Computed values

zirconium disulphide (No. 14)
functional: DFT (PBEsol)
lowest Γ-point phonon frequency excluding acoustic modes (imaginary reported as negative): 77.67 cm^-1

SiGeO$_4$ (No. 65), +3% uniaxial deformation along [001]
functional: DFT (PBE)
maximum distance from O to its first-shell neighbors: 1.932 Å
mean transverse normal strain: -0.977 %

BaSrCr$_2$O$_6$ (No. 225)
functional: r2SCAN meta-GGA
electronic DOS in a window of about ±0.2 eV centered on the Fermi energy: 0.769 states/eV per atom
maximum local spin moment: 1.957 μB

K2As4S7 (C2/c), on the lattice of K2Sb4S7
functional: HSE06@PBE
theoretical direct band gap: 2.557 eV

SnGeSi$_{14}$ (No. 115)
functional: GFN1-xTB (tight binding)
C$_{44}$: 50.98 GPa
Poisson's ratio (Voigt–Reuss–Hill average): 0.284
H$_V$ (empirical estimate): 6.247 GPa
polycrystalline P-wave velocity: 7.151 km s⁻¹
S-wave velocity of the polycrystalline material: 3.927 km s⁻¹
θ$_D$^el: 460.9 K

CdHgSSe (No. 156)
functional: Stillinger-Weber (force field)
lowest Γ-point phonon frequency excluding acoustic modes (imaginary reported as negative): 64.86 cm^-1

germanium(IV) oxide (No. 9), (001) in-plane biaxial strain of +1.5%
functional: DFT (PBE)
effective mass of electrons: 0.50 m_0

In$_2$GaSe$_3$ (No. 164), keeping the In$_2$GaTe$_3$ lattice
functional: DFT (PBEsol)
remark: doubtful
electronic DOS in a window of about ±0.2 eV centered on the Fermi energy: 0.429 states/eV per atom

CuInNF (No. 156)
functional: r2SCAN meta-GGA
lattice parameter along the a axis: 3.578 Å
c: 5.504 Å
ρ: 5.752 g/cm^3
average nearest-neighbor distance: 2.021 Å

InB6Sb7 (R3m)
functional: PET-OMat-S (machine-learned potential)
arithmetic mean of the Voigt and Reuss shear moduli: 18.35 GPa
modulus of elasticity (Hill average): 50.30 GPa
C$_{11}$: 164.8 GPa
C$_{12}$: 39.84 GPa
C$_{13}$: 30.11 GPa
C$_{33}$: 84.17 GPa

AuTlO$_2$ (No. 166)
functional: PBE+D3(BJ)
V/N: 14.8 Å3/atom

gallium monophosphide (No. 166), biaxially strained by -2.4% in the (10$\bar{1}$0) plane, cell otherwise fixed
functional: DFT (PBE)
lowest Γ-point phonon frequency excluding acoustic modes (imaginary reported as negative): 66.01 cm^-1

gamma-InSe (R3m)
functional: r2SCAN+D3(BJ)
V/N: 29.6 Å3/atom

hafnium(IV) oxide (No. 137), +1% uniaxial deformation along [001]
functional: PBE0@PBE
theoretical band gap: 7.18 eV
experimental value: unstrained HfO2 (phase not stated): band gap 5.68 eV (approximate value)

Al$_2$TeSe (No. 160)
functional: PET-OMAD-S+D3(BJ) (machine-learned potential)
lowest Γ-point phonon frequency excluding acoustic modes (imaginary reported as negative): 35.66 cm^-1

Ti$_3$CN$_2$ (No. 164)
functional: GFN1-xTB (tight binding)
V/N: 9.4 Å3/atom

Fe$_5$Co$_3$Ni$_2$ (No. 65), (001) in-plane biaxial strain of -1%
functional: DFT (PBEsol)
V/N: 10.7 Å3/atom

CrSe2 (P-3m1)
functional: rev-vdW-DF2
net magnetization: 0.73 Bohr magnetons per atom

Ba$_4$CaO$_5$ (No. 139)
functional: SevenNet-0+D3(BJ) (machine-learned potential)
ΔH$_f$: -2.70 eV atom⁻¹

TiRuO$_3$ (No. 148)
functional: SevenNet-l3i5 (machine-learned potential)
remark: doubtful: it relaxed to a cell whose proportions differ from the given one's by over 8%
ΔH$_f$: -1.88 eV atom⁻¹

CsCl-type MgAu, (111) in-plane biaxial strain of +1.5%
functional: revPBE+D3(BJ)
electronic DOS in a window of about ±0.2 eV centered on the Fermi energy: 0.279 states/eV per atom
Fermi velocity averaged over the Fermi surface: 13.39 10⁵ m/s
E(ε) − E(0): 4.883 meV atom⁻¹
average in-plane stress (tensile positive): 3.009 GPa

TiFe$_3$O$_6$ (No. 146), (0001) in-plane biaxial strain of -1%
functional: DFT (PBE)
lattice parameter along the a axis: 5.012 Å
c: 14.16 Å
ρ: 5.037 g/cm^3
average nearest-neighbor distance: 1.928 Å
shortest center-to-vertex distance in the Fe coordination polyhedron: 1.932 Å
maximum distance from Fe to its first-shell neighbors: 2.165 Å

BiSb3Se6, sheet
functional: DFT (PBE)
theoretical band gap: 0.59 eV

titanium(IV) oxide (No. 136), keeping the GeO$_2$ lattice
functional: DFT (PBE)
ε$_s$: 103.0
experimental value: unstrained TiO2 (rutile, P42/mnm): static permittivity 100 (ceramic)

diantimony tritelluride, 2D slab, isotropic in-plane strain of +3%
functional: DFT (PBE)
E(ε) − E(0): 12.99 meV atom⁻¹
average in-plane stress (tensile positive): 2.003 N/m

Ta$_4$WTiC$_6$ (No. 12), biaxially strained by +2.4% in the (100) plane, cell otherwise fixed
functional: r2SCAN meta-GGA
average nearest-neighbor distance: 2.235 Å
shortest center-to-vertex distance in the W coordination polyhedron: 2.245 Å
maximum distance from W to its first-shell neighbors: 2.278 Å

In$_4$PAs$_3$ (No. 38)
functional: r2SCAN meta-GGA
V/N: 27.8 Å3/atom

NaMgBO$_3$ (No. 15), +0.5% uniaxial deformation along [100]
functional: DFT (PBEsol)
theoretical direct band gap: 3.655 eV

Nb3W3C5 (Cm), +2.4% uniaxial strain along [100]
functional: DFT (PBE)
maximum distance from W to its first-shell neighbors: 2.243 Å
mean transverse normal strain: -0.605 %

SnZnO$_2$ (No. 166)
functional: DFT-LDA
ΔH$_f$: -1.42 eV atom⁻¹

nickel monosilicide (No. 198), keeping the RuSi lattice
functional: DFT (PBE)
electronic DOS in a window of about ±0.2 eV centered on the Fermi energy: 0.413 states/eV per atom
arithmetic mean of the Voigt and Reuss shear moduli: 23.80 GPa
modulus of elasticity (Hill average): 56.35 GPa
C$_{11}$: 41.80 GPa
C$_{12}$: 23.62 GPa
C$_{44}$: 44.32 GPa
experimental value: NiSi (Pnma): Young's modulus 132 GPa (average in polycrystalline thin film)

FeMnPtNi (No. 47), (001) in-plane biaxial strain of +3%
functional: MACE-MPA-0 (machine-learned potential)
E(ε) − E(0): 12.03 meV atom⁻¹
average in-plane stress (tensile positive): 4.762 GPa